{"formula": "MgAl2O4 spinel", "case": "W dopant on a Mg site", "xc": "DFT-HSE06", "nearest-neighbor W-O distance (charge state +1) [Å]": 1.91, "displacement of W from the lattice site in charge state +1 [Å]": 0.34, "nearest-neighbor W-O distance (charge state 0) [Å]": 1.93, "displacement of W from the lattice site in charge state 0 [Å]": 0.32, "nearest-neighbor W-O distance (charge state -2) [Å]": 1.99, "displacement of W from the lattice site in charge state -2 [Å]": 0.49}
{"formula": "HfSiO4", "sg": "I41/amd", "case": "W on Hf's site", "xc": "DD-RSH-CAM", "nearest-neighbor W-O distance (charge state +2) [Å]": 1.98, "displacement of W from the lattice site in charge state +2 [Å]": 0.01, "nearest-neighbor W-O distance (charge state +1) [Å]": 2.06, "displacement of W from the lattice site in charge state +1 [Å]": 0.00, "nearest-neighbor W-O distance (charge state 0) [Å]": 2.04, "displacement of W from the lattice site in charge state 0 [Å]": 0.19}